{"formula": "cubic BaCaRh4", "sg": "F-43m, #216", "xc": "r2SCAN meta-GGA", "magnetization M [μ_B/atom]": 0.2}
{"formula": "EuMgPb", "sg": "Pnma", "xc": "r2SCAN meta-GGA", "magnetization M [μ_B/atom]": 2.3}